Formula  System  Functional  Remark  Result
low-density a-InGaZnO4 (ρ = 4.75 g/cm³)  hydroxyl's O at interstitial H (charge +1)  LAK with a full core hole on r2SCAN geometries  such values missed their lab check; a learned potential made the glass; some sites aren't minima in HSE06; some sites include a lasting rearrangement of the glass  O K-edge XANES onset energy shift with respect to the same atom in the defect-free host, averaged over the 3 sites where the absorber is bonded to 2 In and 1 Ga 1.89 eV; per-atom defect-induced shift of the O K-edge onset, averaged over the 3 O sites coordinated by 3 In 2.30 eV; O K-edge XANES onset energy shift with respect to the same atom in the defect-free host, averaged over the 3 sites where the absorber is bonded to 1 In and 1 Ga 1.83 eV; shift of the O K-edge absorption onset relative to the same atom without the defect, mean over the 4 sites bonded to 1 In, 1 Ga and 1 Zn 2.01 eV; O K-edge XANES onset energy shift with respect to the same atom in the defect-free host, averaged over the 7 sites where the absorber is bonded to 1 In and 2 Zn 1.98 eV
a-InGaZnO (In:Ga:Zn = 10:1:1)  O atom (neighbours Ga at 1.88 Å (which has 4 O), In at 2.10 Å (6 O), In at 2.25 Å (5 O), Zn at 2.44 Å (5 O); 3.33 Å from the defect) at an O vacancy (charge +2; the missing O was bonded to 3 In and 1 Ga; nearest metals Ga at 2.0 Å, In at 2.3 Å, In at 2.4 Å, In at 2.9 Å and In at 3.5 Å)  LAK with a full core hole on r2SCAN geometries  such values missed their lab check; a learned potential made the glass; includes a lasting rearrangement of the glass  O K-edge XAS onset shift vs. the same atom in the defect-free structure -0.77 eV; defect-induced shift of the same atom's O K-edge absorption centroid -0.47 eV
a-InGaZnO (In:Ga:Zn = 2:1:3)  O atom (of those within 4 Å) whose 1s level changes most at an O vacancy (charge +2)  r2SCAN with a full core hole  such values missed their lab check; a learned potential made the glass; some sites include a lasting rearrangement of the glass  O K-edge XANES onset energy shift with respect to the same atom in the defect-free host, averaged over the 3 sites where the absorber is bonded to 3 In and 1 Zn -0.25 eV; shift of the O K-edge absorption onset relative to the same atom without the defect, mean over the 5 sites bonded to 1 In, 1 Ga and 2 Zn -0.20 eV; O K-edge XANES onset energy shift with respect to the same atom in the defect-free host, averaged over the 7 sites where the absorber is bonded to 1 In and 3 Zn -0.18 eV; O K-edge XAS center-of-mass shift vs. the same atom with no defect (avg. of 30 sites) -0.06 eV; lowest value over 30 sites of the oxygen K-edge X-ray absorption centroid shift, referenced to the same atom without the defect -0.59 eV; highest value over 30 sites of the oxygen K-edge X-ray absorption centroid shift, referenced to the same atom without the defect 0.62 eV
amorphous InZnO_x (In/Zn = 5/1)  O atom (neighbours In at 2.11 Å (which has 5 O), In at 2.14 Å (5 O), In at 2.20 Å (5 O); 3.22 Å from the defect) at an O vacancy (charge +2; the missing O was bonded to 3 In; nearest metals In at 2.3 Å, In at 2.5 Å, In at 3.0 Å, In at 3.6 Å and In at 3.7 Å)  r2SCAN with a full core hole  such values missed their lab check; a learned potential made the glass; includes a lasting rearrangement of the glass  O K-edge XAS onset shift vs. the same atom in the defect-free structure -0.59 eV; defect-induced shift of the same atom's O K-edge absorption centroid 0.31 eV
amorphous InZnO_x (In/Zn = 1/2)  O atom (neighbours Zn at 1.90 Å (which has 4 O), Zn at 1.91 Å (4 O), Zn at 1.92 Å (4 O); 2.16 Å from the defect) at an O vacancy (charge 0; the missing O was bonded to 2 In and 2 Zn; nearest metals Zn at 2.1 Å, Zn at 2.2 Å, In at 2.3 Å, In at 2.6 Å and Zn at 3.3 Å)  r2SCAN with half a core hole  such values missed their lab check; a learned potential made the glass  O K-edge XAS onset shift vs. the same atom in the defect-free structure -0.71 eV; defect-induced shift of the same atom's O K-edge absorption centroid -0.15 eV
amorphous Ga-Zn oxide (Ga:Zn = 2:1)  O atom (of a hydroxyl; neighbours Ga at 1.92 Å (which has 4 O), Zn at 2.01 Å (4 O), Zn at 2.18 Å (4 O); H at 0.985 Å; 0.98 Å from the defect) at interstitial H (charge +1; as a hydroxyl; nearest metals Ga at 2.4 Å, Zn at 2.5 Å, Ga at 2.7 Å, Ga at 2.8 Å and Zn at 2.8 Å)  r2SCAN with half a core hole  such values missed their lab check; a learned potential made the glass  O K-edge XAS onset shift vs. the same atom in the defect-free structure 2.52 eV; defect-induced shift of the same atom's O K-edge absorption centroid 1.32 eV
a-InGaZnO (In:Ga:Zn = 2:3:1)  O atom (neighbours Ga at 1.83 Å (which has 4 O), Ga at 1.91 Å (5 O), Zn at 1.91 Å (4 O); 1.79 Å from the defect) at an O vacancy (charge +2; the missing O was bonded to 1 In, 1 Ga and 1 Zn; nearest metals Zn at 1.7 Å, Ga at 1.9 Å, In at 2.3 Å, Ga at 3.5 Å and Ga at 3.8 Å)  LAK with a full core hole on r2SCAN geometries  such values missed their lab check; a learned potential made the glass  O K-edge XAS onset shift vs. the same atom in the defect-free structure 0.59 eV; defect-induced shift of the same atom's O K-edge absorption centroid 0.14 eV
amorphous InGaO_x (In/Ga = 2/1)  O atom (neighbours Ga at 1.88 Å (which has 5 O), Ga at 2.04 Å (5 O), In at 2.15 Å (6 O); 2.49 Å from the defect) at an O vacancy (charge 0; the missing O was bonded to 1 In and 2 Ga; nearest metals Ga at 2.0 Å, In at 2.1 Å, Ga at 2.3 Å, In at 2.4 Å and In at 3.2 Å)  LAK with a full core hole on r2SCAN geometries  such values missed their lab check; a learned potential made the glass  O K-edge XAS onset shift vs. the same atom in the defect-free structure -0.32 eV; defect-induced shift of the same atom's O K-edge absorption centroid -0.20 eV
amorphous form of In2O3  O atom (neighbours In at 2.07 Å (which has 5 O), In at 2.12 Å (6 O), In at 2.15 Å (6 O); 2.21 Å from the defect) at an O vacancy (charge +2; the missing O was bonded to 3 In; nearest metals In at 2.0 Å, In at 2.1 Å, In at 2.2 Å, In at 3.4 Å and In at 3.6 Å)  r2SCAN with a full core hole  such values missed their lab check; a learned potential made the glass  O K-edge XAS onset shift vs. the same atom in the defect-free structure -0.11 eV; defect-induced shift of the same atom's O K-edge absorption centroid -0.17 eV
amorphous GaZnO_x (Ga/Zn = 1/1)  O atom (neighbours Ga at 1.82 Å (which has 4 O), Ga at 1.94 Å (3 O), Ga at 1.96 Å (5 O); 2.8 Å from the defect) at an O vacancy (charge 0; the missing O was bonded to 3 Ga; nearest metals Ga at 1.5 Å, Ga at 1.7 Å, Ga at 2.7 Å, Zn at 3.1 Å and Zn at 3.2 Å)  LAK with a full core hole on r2SCAN geometries  such values missed their lab check; a learned potential made the glass  O K-edge XAS onset shift vs. the same atom in the defect-free structure -0.59 eV; defect-induced shift of the same atom's O K-edge absorption centroid -0.08 eV